| compound | symmetry | theory | result |
|---|---|---|---|
| BaLaReN4 | P21/m | DFT (r2SCAN) | electrons per atom (filled shells, Re 5d) 4.3; band centre from the valence band top (filled shells, Re 5d) -3.82 eV; electrons per atom (filled shells, N 2p) 4.1; band centre from the valence band top (filled shells, N 2p) -1.87 eV |
| Pd4GaBi | Pmna | DFT (r2SCAN) | electrons per atom (filled shells, Bi 6s) 1.8; band centre from the Fermi level (filled shells, Bi 6s) -11.07 eV; electrons per atom (filled shells, Bi 6p) 3.1; band centre from the Fermi level (filled shells, Bi 6p) -3.77 eV |
| Zr5Si2Sb | I4/mcm | DFT (r2SCAN) | electrons per atom (filled shells, Sb 5p) 3.6; band centre from the Fermi level (filled shells, Sb 5p) -3.44 eV |
| CsAl(SeO4)2 | P-3 | DFT (r2SCAN) | electrons per atom (filled shells, Cs 5p) 6.0; band centre from the valence band top (filled shells, Cs 5p) -5.12 eV; electrons per atom (filled shells, Al 3p) 0.7; band centre from the valence band top (filled shells, Al 3p) -5.51 eV; electrons per atom (filled shells, Se 4p) 1.4; band centre from the valence band top (filled shells, Se 4p) -5.39 eV |
| C20H22O4 | C2 | r²SCAN+rVV10 | electrons per atom (filled shells, C 2p) 2.8; band centre from the valence band top (filled shells, C 2p) -4.48 eV; electrons per atom (filled shells, H 1s) 0.8; band centre from the valence band top (filled shells, H 1s) -5.11 eV; electrons per atom (filled shells, O 2p) 4.5; band centre from the valence band top (filled shells, O 2p) -3.21 eV |
| KLiBe2F6 | C2/c | DFT (r2SCAN) | electrons per atom (filled shells, K 3p) 6.0; band centre from the valence band top (filled shells, K 3p) -8.95 eV; electrons per atom (filled shells, F 2p) 5.7; band centre from the valence band top (filled shells, F 2p) -1.70 eV |
| C10H18N2O7Zn | P-1 | r²SCAN+rVV10 | electrons per atom (filled shells, C 2p) 2.7; band centre from the valence band top (filled shells, C 2p) -4.45 eV; electrons per atom (filled shells, O 2p) 4.9; band centre from the valence band top (filled shells, O 2p) -3.07 eV |
| LaNiPN | P4/nmm | DFT (r2SCAN) | electrons per atom (filled shells, La 5d) 1.8; band centre from the Fermi level (filled shells, La 5d) -3.51 eV; electrons per atom (filled shells, La 4f) 0.2; band centre from the Fermi level (filled shells, La 4f) -2.51 eV; electrons per atom (filled shells, Ni 3d) 8.9; band centre from the Fermi level (filled shells, Ni 3d) -2.53 eV |
| Mg2Zn11 | Pm-3 | DFT (r2SCAN) | electrons per atom (filled shells, Zn 3d) 10; band centre from the Fermi level (filled shells, Zn 3d) -8.03 eV |
| MnInCrSe3 | Cmcm | DFT (r2SCAN) | electrons per atom (filled shells, Mn 3d) 5.4; band centre from the Fermi level (filled shells, Mn 3d) -3.37 eV; electrons per atom (filled shells, In 5s) 1.7; band centre from the Fermi level (filled shells, In 5s) -4.05 eV; electrons per atom (filled shells, In 5p) 1.3; electrons per atom (filled shells, Cr 3d) 4.8 |
| Rb2PbPuO6 | R-3m | DFT (r2SCAN) | electrons per atom (filled shells, Rb 4p) 5.9; band centre from the valence band top (filled shells, Rb 4p) -9.21 eV; electrons per atom (filled shells, Pb 6s) 1.4; band centre from the valence band top (filled shells, Pb 6s) -6.42 eV; electrons per atom (filled shells, Pb 6p) 0.9; band centre from the valence band top (filled shells, Pb 6p) -3.72 eV |
| Tl2GeS3 | P-1 | r²SCAN+rVV10 | electrons per atom (filled shells, S 3p) 4.5; band centre from the valence band top (filled shells, S 3p) -2.37 eV |